First-principles data

CaYAuSi3 (space group Fmmm)
functional: DFT (r2SCAN)
ρ × λ (worst axis): 27.4 ×10⁻¹⁶ Ω m²

MgIn2Ga3 (space group C2/c)
functional: DFT (r2SCAN)
ρ × λ (worst axis): 12.1 ×10⁻¹⁶ Ω m²

CaRuGa5 (space group P4/mmm)
functional: DFT (r2SCAN)
CIE 1976 lightness: 81
a* value: 3
b* (CIELAB color): 0.00
C*: 3

Tl3Sr2PaS6 (space group C2/m)
functional: hybrid DFT (HSE06)
calculated Eg^dir: 2.65 eV
calculated band gap including spin-orbit coupling: 2.53 eV
calculated minimum direct band gap with spin-orbit coupling: 2.56 eV

Ca2Pd5Sn (space group I4mm)
functional: DFT (r2SCAN)
ε″ (interband, 3 eV): 12
ε″ (interband, 5 eV): 5.9

Zr2TiPt (space group P4/mmm)
functional: DFT (r2SCAN)
N(EF): 0.78 per eV per atom

Sr2CdTcO6 (space group P-1)
functional: hybrid DFT (HSE06)
calculated energy band gap: 1.2 eV

Ba6AgAu2N (space group R3)
functional: DFT (r2SCAN)
ρ × λ (worst axis): 81.3 ×10⁻¹⁶ Ω m²